Calculated properties

compound, method, remark, result
hexagonal MoTe2(0001)/cubic CaTe(100) stack, r2SCAN+rVV10, -, work of separation per unit area 0.305 J/m^2; shortest interatomic distance across the interface 3.95 Å; interface dipole potential 0.104 eV
P63/mmc Ti2AlN(0001) on P63/mmc MoS2(0001), r2SCAN+rVV10, this method failed a lab check: work of separation, work of separation per unit area 2.05 J/m^2
Pnnm Bi2O2S(021) on P-3m1 CaZn2P2(0001), r2SCAN+rVV10, -, work of separation per unit area 0.678 J/m^2; shortest interatomic distance across the interface 2.01 Å; interface dipole potential -0.706 eV
"cubic K2Se(110)/cubic GaAs(100) stack, fit 2", r2SCAN+rVV10, -, work of separation per unit area 0.582 J/m^2; shortest interatomic distance across the interface 2.38 Å; interface dipole potential -1.45 eV
cubic Al(111)/rhombohedral Bi4Se3(0001) stack, r2SCAN+rVV10, -, work of separation per unit area 0.623 J/m^2; shortest interatomic distance across the interface 2.96 Å; contact potential difference -0.321 eV
cubic La2Hf2O7(110)/orthorhombic Ta3N5(001) stack, r2SCAN+rVV10, -, work of separation per unit area 1.73 J/m^2; shortest interatomic distance across the interface 1.99 Å; interface dipole potential -0.154 eV
R-3m Sb2Te3(0001) on I4/mmm Sr4As2O(101), r2SCAN+rVV10, -, work of separation per unit area 0.612 J/m^2; shortest interatomic distance across the interface 2.65 Å; interface dipole potential 1.74 eV
Im-3m Ta(100) on I4/mcm Fe2B(001), r2SCAN+rVV10, -, work of separation per unit area 4.87 J/m^2; shortest interatomic distance across the interface 2.14 Å; contact potential difference -1.32 eV
"R-3m Sb(01-15) on R32 Ni3Se2(01-12), fit 4", r2SCAN+rVV10, -, work of separation per unit area 0.828 J/m^2; shortest interatomic distance across the interface 2.40 Å; contact potential difference -0.649 eV
"P63/mmc Ti(0001) on I-42d CuGaS2(110), fit 2", r2SCAN+rVV10, this method failed a lab check: work of separation, work of separation per unit area 2.97 J/m^2
"orthorhombic HfSi2(010)/tetragonal HfO2(101) stack, fit 4", r2SCAN+rVV10, this method failed a lab check: work of separation, work of separation per unit area 1.59 J/m^2
cubic HoS(100)/cubic TiN(100) stack, r2SCAN+rVV10, -, work of separation per unit area 0.902 J/m^2; shortest interatomic distance across the interface 2.59 Å; contact potential difference -0.429 eV